Simulation summary

[PET-MAD-S 1.6+D3(BJ) (machine-learned potential)] Si2CN4 in Aea2: heat of formation = -0.83 eV per atom
[PET-MAD-S 1.6 (machine-learned potential)] Li5Na in No. 164: heat of formation = 0.03 eV per atom